Calculated properties

compound & system & functional & remark & result \\
\hline
gaseous WCl5(PMe3)⁻ & triplet, anion of: pentachloro(trimethylphosphine)tungsten & ωB97M-V//ωB97X-D3(BJ) & the singlet is spin-contaminated, so the true gap is probably about twice this & electronic energy of the singlet relative to the triplet 0.32 eV \\
a-SiC:H with 42 at.% H (modeled as Si$_{40}$C$_{44}$H$_{60}$) & reaction Si-Si + HF → Si-F + H-Si of one molecule with one Si-Si bond, at a single typical bond 2.4 Å long, where the attacked atom has 1 Si–H, 1 Si–C and 2 Si–Si bonds and the leaving atom has 3 Si–C and 1 Si–Si, its back-bonds at 89°, 111° and 119° to the reacting bond & rev-vdW-DF2 on r2SCAN+rVV10 geometries & the same calculation in r2SCAN+rVV10 missed its lab check on reaction energies; the glass is a bond-switching model & reaction energy (from the free gas and the empty glass, negative if favourable) -0.12 eV \\
amorphous Si3N4 with 4.3 NH2 and 4.3 NH per nm² & etch step (*N)2SiF2 + H2O(g) → (*N)SiF2(OH) + *NH (H2O breaking the Si-N back bond; once the site has reacted with 1 HF), at the Si that starts bonded to F at 1.59, F at 1.60, N at 1.72 and N at 1.73 Å, whose 1.72 Å bond breaks, 1.16 nm² cell & r2SCAN+rVV10 & its edge-sharing tetrahedra may be unusually reactive; one patch of a glass that a learned potential made; one site of one small amorphous model; the surface is metastable, as it has a lower form & zero-point correction to the reaction energy (from the separated reactants to the product) 0.12 eV \\
the gas-phase dissociative ionization e⁻ + Ti(CH2SiMe3)Cl3 → Ti(CH2SiMe3)Cl2 + Cl⁺ + 2 e⁻ & - & B2GP-PLYP-D3(BJ)//ωB97X-D3(BJ) & not checked against measurements & thermochemical threshold energy at 0 K 17.26 eV \\
isolated N⁰–Cu⁰ atom pair & lowest state found, E(AB) − E(A) − E(B) & scalar-relativistic MP2 & not checked against measurements & interaction energy (0.9 Å apart) 40.73 eV; interaction energy (1 Å apart) 24.04 eV; interaction energy (1.1 Å apart) 13.44 eV; interaction energy (1.2 Å apart) 6.930 eV; interaction energy (1.3 Å apart) 2.983 eV; interaction energy (1.4 Å apart) 0.762 eV \\
aqueous-phase Si–Br bond cleavage by H2O in a SiH$_2$(SiH$_3$)–Br cluster representing silicon after halogen etching & 3 additional explicit water molecules, pure water, associative mechanism & ωB97M-V/C-PCM//B3LYP-D4 & this method missed its lab check; the change with temperature is unreliable; rough, as its top isn't a saddle & log10 of the Eyring rate per bond in s⁻¹ (80 °C, in pure water) 7.7; log10 of the Eyring rate per bond in s⁻¹ (160 °C, in pure water) 7.4 \\
bare GaN(10-10) & N atom (in C2H6N; bonded to 2 C, and to Ga of the surface) of the adsorbed product of the step SiMe3(NMe2) → SiMe3* + NMe2*, coverage 1.01 per nm² & r2SCAN+rVV10 & the product may have lower forms & bond length N-C 1.45 Å; bond length N-Ga (to the surface) 1.87 Å; height above the adsorbate-free surface's top heavy atom 1.9 Å \\
one Sc atom on free-standing monolayer h-BN with a divacancy & - & r2SCAN+rVV10 & this method missed its lab check & binding energy (at its deepest site, against the free atom, positive if bound) 8.56 eV; energy relative to the free atom (at the transition state for passing through) -7.65 eV; energy relative to bulk Sc (at its deepest site) -4.36 eV; energy relative to bulk Sc (at the transition state for passing through) -3.45 eV; energy relative to an adatom on the pristine sheet (at its deepest site) -7.91 eV; energy relative to an adatom on the pristine sheet (at the transition state for passing through) -7.00 eV \\
3C-carborundum & silicon vacancy ($\mathrm{V_{Si}}$), spin-polarized, total moment 0 μB at charge state 0 and 1 μB at charge state -1, not the lowest-energy structure but a metastable one at charge state -1 & DD-r2SCAN & the spin is unsure; may be a broken-symmetry spin state; such values missed their lab check & relaxation energy (charge 0, from the geometry of charge -1) 0.26 eV; Huang Rhys factor (charge 0, from the geometry of charge -1) 4.0; effective phonon energy (charge 0, along the 0/-1 configuration coordinate) 55 meV; relaxation energy (charge -1, from the geometry of charge 0) 0.26 eV; Huang Rhys factor (charge -1, from the geometry of charge 0) 4.0; effective phonon energy (charge -1, along the 0/-1 configuration coordinate) 55 meV \\
surface reaction SiF$_3$_ads → SiF$_2$_ads + F_ads on single-crystal Mo(321) & - & optB88-vdW//rev-vdW-DF2 & the same calculation in rev-vdW-DF2 missed its lab check & activation barrier from the adsorbed reactant 0.23 eV \\
gaseous GaH3 & - & RPBE//r2SCAN+rVV10 & only r2SCAN+rVV10 has a lab check's verdict & dimerisation energy (per dimer, negative if bound) -0.95 eV \\
ferroelectric Pca21-phase ZrO$_2$ with uncompensated V_O (3.12% of O sites) & Pbcm-mediated uniform switching, O displaced through the metal planes, Zr$_{32}$O$_{62}$ supercell, no external stress & r2SCAN+rVV10 & - & volume per cation site (at the transition state) 32.66 Å³; theoretical band gap (at the transition state) 1.86 eV \\